Computed values

Q: What does HSE06 give for lead replacing iridium in Hf$_2$IrNZr (space group Cmcm, #63) (1/6 substitution)?
A: The density of states within about 0.4 eV of the Fermi level is 0.392 states/eV per atom.

Task: estimate the MGGAC result for neutral tantalum on the titanium site in C$_3$Nb$_2$TaTi (space group R3m, #160) (28-atom simulation cell).
Answer: density of states within about 0.4 eV of the Fermi level 0.400 states/eV per atom

Task: estimate the HSE06 result for Hf6C5O (space group C2/m) (remark: doubtful).
Answer: density of states within about 0.4 eV of the Fermi level 0.173 states/eV per atom

Task: estimate the r2SCAN result for a neutral nickel self-interstitial in AgNi$_2$Te$_3$ (space group P-3m1, #164) (36-atom simulation cell).
Answer: density of states within about 0.4 eV of the Fermi level 0.358 states/eV per atom

Task: estimate the r2SCAN result for a neutral nickel monovacancy in NiTa$_3$ (space group Pm-3n, #223) (32-atom simulation cell).
Answer: density of states within about 0.4 eV of the Fermi level 0.958 states/eV per atom

Task: estimate the r2SCAN result for a neutral tantalum monovacancy (site 3 of 3) in Nb$_5$Ta$_6$ (space group C2/m, #12) (33-atom simulation cell).
Answer: density of states within about 0.4 eV of the Fermi level 1.265 states/eV per atom

Task: estimate the r2SCAN+D3(BJ) result for Ca$_4$In$_3$ (space group R-3, #148).
Answer: density of states within about 0.4 eV of the Fermi level 0.470 states/eV per atom

Task: estimate the PBEsol result for a neutral Ni vacancy (site 5 of 7) in Cr2Ni13 (space group P-1) (30-atom cell) (remark: doubtful).
Answer: density of states within about 0.4 eV of the Fermi level 1.564 states/eV per atom, spin polarisation near the Fermi level 0.10 %, net spin moment of the cell 0.339 μB and largest spin moment on one atom 0.847 μB

Q: What does PBEsol give for Ag$_2$Al$_7$La$_3$ (space group R-3m, #166)?
A: The density of states within about 0.4 eV of the Fermi level is 0.418 states/eV per atom.

Q: What does PBEsol give for a neutral W vacancy (6-fold site) in TaW2MoAs6 (space group Cm) (30-atom cell)?
A: The density of states within about 0.4 eV of the Fermi level is 0.418 states/eV per atom.

Q: What does HSE06+D3(BJ) give for antimony replacing tellurium in CdI2-type hafnium(IV) telluride (1/18 substitution)?
A: The density of states within about 0.4 eV of the Fermi level is 0.173 states/eV per atom.

Task: estimate the rVV10 result for neutral sulfur on the platinum site (next to 6 Se) in Pt$_2$S$_2$Se$_4$Sn (space group P3m1, #156) (36-atom simulation cell).
Answer: density of states within about 0.4 eV of the Fermi level 0.209 states/eV per atom

Q: What does HSEsol give for a neutral Ta-on-Pt antisite (site 4 of 4) in Y2TaPt9 (space group P4/mmm) (24-atom cell)?
A: The density of states within about 0.4 eV of the Fermi level is 0.301 states/eV per atom.

Q: What does LAK give for tellurium replacing selenium in InNi$_3$Se$_2$Sn (space group R-3m, #166) (1/8 substitution)?
A: The density of states within about 0.4 eV of the Fermi level is 0.458 states/eV per atom.

Task: estimate the optB86b-vdW result for Pt4Pd3Al (space group C2/m).
Answer: density of states within about 0.4 eV of the Fermi level 0.960 states/eV per atom

Q: What does HSE06 give for CaPd2Au10 (space group P-1)?
A: The density of states within about 0.4 eV of the Fermi level is 0.266 states/eV per atom.

Task: estimate the r2SCAN result for a neutral hafnium monovacancy (14-fold site) in ordered Hf$_{1.5}$Zr$_{0.5}$Mn (space group P4/mmm, #123) (24-atom simulation cell).
Answer: density of states within about 0.4 eV of the Fermi level 1.040 states/eV per atom, spin polarisation near the Fermi level -16.32 %, net spin moment of the cell 23.07 μB and largest spin moment on one atom 3.330 μB

Task: estimate the HSE03 result for zinc replacing gallium in Ga$_2$La$_2$Sn (space group P4/mbm, #127) (1/12 substitution).
Answer: density of states within about 0.4 eV of the Fermi level 0.505 states/eV per atom

Task: estimate the vdW-DF3-opt1 result for CaLa2Pd (space group Pnma).
Answer: density of states within about 0.4 eV of the Fermi level 1.134 states/eV per atom

Q: What does BEEF-vdW give for cobalt replacing nickel (next to 2 Ni and 10 Pt) in Ni$_3$Pt$_{13}$ (space group Amm2, #38) (1/6 substitution)?
A: The density of states within about 0.4 eV of the Fermi level is 1.381 states/eV per atom, the spin polarisation near the Fermi level is -27.99 %, the net spin moment of the cell is 13.6 μB and the largest spin moment on one atom is 2.090 μB.

Task: estimate the LDA result for Ru2CoNi3Al6 (space group P3m1).
Answer: density of states within about 0.4 eV of the Fermi level 0.509 states/eV per atom

Q: What does HSE06+D3(BJ) give for antimony replacing sulfur (site 1 of 6) in MoNbS$_6$W (space group P3m1, #156) (1/24 substitution)?
A: The density of states within about 0.4 eV of the Fermi level is 0.133 states/eV per atom.

Task: estimate the PBEsol result for half-Heusler ErNiSb.
Answer: density of states within about 0.4 eV of the Fermi level 1.830 states/eV per atom, spin polarisation near the Fermi level -84.45 % and largest spin moment on one atom 2.659 μB

Q: What does SOGGA give for a neutral Ge vacancy (5-fold site) in Sr2Pd4Ge3Si (space group P-4m2) (30-atom cell)?
A: The density of states within about 0.4 eV of the Fermi level is 0.465 states/eV per atom.

Q: What does rev-vdW-DF2 give for aluminum replacing germanium (5-fold site) in Ge$_2$Ni$_2$Zr (space group P4/nmm, #129) (1/16 substitution)?
A: The density of states within about 0.4 eV of the Fermi level is 0.547 states/eV per atom.

Q: What does r2SCAN give for the neutral nitrogen interstitial in C$_2$Sn$_2$Ta$_3$Ti (space group P3m1, #156) (32-atom simulation cell)?
A: The density of states within about 0.4 eV of the Fermi level is 0.444 states/eV per atom.

Task: estimate the LDA result for the neutral hydrogen interstitial in Ge$_3$Sc$_5$ (space group Fmmm, #69) (32-atom simulation cell).
Answer: density of states within about 0.4 eV of the Fermi level 1.027 states/eV per atom

Task: estimate the r2SCAN result for In$_2$Pd (space group I4/mcm, #140).
Answer: density of states within about 0.4 eV of the Fermi level 0.376 states/eV per atom

Q: What does r2SCAN+SOC give for scandium replacing lanthanum in La$_2$P$_4$Pt$_3$Ru (space group P-4m2, #115) (1/8 substitution)?
A: The density of states within about 0.4 eV of the Fermi level is 0.431 states/eV per atom.

Q: What does r2SCAN+rVV10 give for tungsten replacing aluminum (site 2 of 2) in D022 niobium trialuminide (space group I4/mmm, #139) (1/27 substitution)?
A: The density of states within about 0.4 eV of the Fermi level is 0.298 states/eV per atom.

Q: What does HSE06 give for a neutral silver monovacancy (site 3 of 3) in Ag$_3$Au$_4$Bi (space group Pmma, #51) (32-atom simulation cell) (remark: doubtful)?
A: The density of states within about 0.4 eV of the Fermi level is 0.236 states/eV per atom.

Task: estimate the AM05 result for Y8Pt3PSe4 (space group R-3m).
Answer: density of states within about 0.4 eV of the Fermi level 0.637 states/eV per atom